## ordered Mg0.5Zn0.5SiO3 in Cm, #8, +1% strain applied along the [010] axis
PBEsol results
ΔE vs. the undeformed cell: 0.888 meV/atom
uniaxial stress (tension positive): 2.960 GPa

## Ni2CuAs in P-3c1, #165
PBE results
unit cell dimension a: 6.995 Å
cell length c: 7.083 Å

## HfSiC2 in P3m1, #156
PBEsol results
volume: 13.0 Å³ per atom

## Gd3MnB7 in Cmcm
PBE+U results
largest on-site spin moment: 6.980 μB

## AlSbO4 in P3121, #152, at 3 GPa
PBE results
conduction-band effective mass: 0.45 m₀

## ordered HfSe1.25Te0.75 in Cm, #8, Cm ordered phase, 46% dissimilar pairs
optB88-vdW results
remark: doubtful: it includes the strain energy of another functional's geometry
total energy with respect to the Cm configuration with 33% unlike-atom pairs: -3.301 meV/atom

## ZrPtS4 in P2/m, #10, -1.5% strain applied along the [010] axis
PBE+D3(BJ) results
direction-averaged hole mass m_h (harmonic mean): 0.547 m₀
ΔE vs. the undeformed cell: 2.149 meV/atom
uniaxial stress (tension positive): -2.284 GPa

## KCaCO3F in P-6m2, #187, (0001) biaxial strain, ε = -2.4%
WC results
ΔE vs. the undeformed cell: 7.358 meV/atom
average of the two in-plane principal stresses (tension taken as positive): -3.629 GPa